rhombohedral Zr₂CN(112̄0) [No. 166], 4.9 Å thick film by DFT-PBEsol → electron work function 3.4 eV
monoclinic Mo₃ReS₈ [No. 8] by PBE+D3(BJ) → cell volume per atom 17 Å³/atom
orthorhombic ordered NbW₀.₅Mo₀.₅(010) [No. 65], 9.1 Å thick film by DFT (LDA) → electron work function 4.8 eV
fluorite CdF₂(111) [No. 225], 12.5 Å thick film by DFT-PBEsol → γ_surf 0.4 J/m2
tetragonal LaBiAl₂O₆ [No. 123] by DFT-r2SCAN → theoretical density 7.711 g/cm³, average nearest-neighbour interatomic distance 2.041 Å, average bond length from La to its 12 closest atoms 2.666 Å, average bond length from Bi to its 12 closest atoms 2.666 Å
alpha-Ga₂O₃(0001), 6.8 Å thick film by revTPSS → EA 4.1 eV; vs experiment: Ga2O3 (β): electron affinity 4 eV (bulk)
tetragonal ordered Mg₀.₅Cd₀.₅Se [No. 122] by r²SCAN0 → theoretical largest gap near E_F 3.547 eV, theoretical HOMO-LUMO energy gap ΔE_HL 3.547 eV
SrPbTi2O6 [Fm-3m] by DFT-PBEsol → cell volume per atom 12 Å³/atom
monoclinic Hf₅N₅O₂ [No. 12], Hf-site vanadium (next to 4 N and 2 O), 1 in every 15 substituted by DFT-PBE (remark: doubtful) → substitutional energy 2.1 eV
TaWMo2 [Cmm2], (010) surface, 4.6 Å film by SevenNet-0 (machine-learned potential) → γ_surf 2.5 J/m2
In2AlNP2 [P3m1] by MACE-MPA-0 (machine-learned potential) → wavenumber of the lowest-lying optical phonon at the Brillouin zone centre (negative if imaginary) 58.05 cm^-1
tetragonal HfZrSi₂O₈ [No. 82], O-site F (F_{O}) (site 1 of 2), 1 in every 16 substituted by DFT-PBE → total magnetic moment per cell 1 Bohr magnetons, largest on-site spin moment 0.291 Bohr magnetons